infinite-layer CuO2Sr (under uniaxial strain of +1.5% in the [001] direction, other dimensions fixed) was studied in PBEsol+DMFT, where its largest long-lived d-shell local moment in the paramagnetic state equals 0.164 Bohr magnetons, its maximum instantaneous local moment of a d shell equals 0.750 Bohr magnetons and its m*/m_band equals 1.603.
Au4Mn2Pd3 in C2/m, no. 12 (cell parameters taken from Mn2Au4Cu3) was studied in HSE06 hybrid DFT, where its near-Fermi-level density of states (DOS, window half-width ≈ 0.2 eV) equals 0.278 states/eV per atom, its DOS spin polarization near EF equals -10.33 % and its max. atomic spin moment ms equals 4.481 Bohr magnetons.
Within SevenNet-0 (machine-learned potential), AuGe4P2 in C2/m, no. 12 (remark: without LO-TO splitting) is found to have a maximum zone-center phonon frequency (no LO-TO splitting) of 286 cm-1.
Within WC, AgAuPd4Sn4 in Pm, no. 6 is found to have a near-Fermi-level density of states (DOS, window half-width ≈ 0.2 eV) of 0.348 states/eV per atom.
Within BLYP, ordered Mg0.25Zn0.75Se in P-4m2, no. 115 (cell parameters taken from CdZn3Se4) is found to have a bulk modulus K of 43 GPa.
CoGeRh2 in I4/mmm, no. 139 (cell parameters taken from Rh2CoPb) was studied in DFT (PBEsol), where its net spin moment equals 0.60 μ_B/atom.
Within r2SCAN meta-GGA, NiPtSi4Zr2 in Cmc21, no. 36 (ordered Cmc21 structure with 100% unlike-atom pairs) is found to have a heat of formation of -0.50 eV per atom.
LiAl2NbO6 in R3 was studied in DFT (PBEsol), where its Debye temperature (elastic) equals 689.7 K.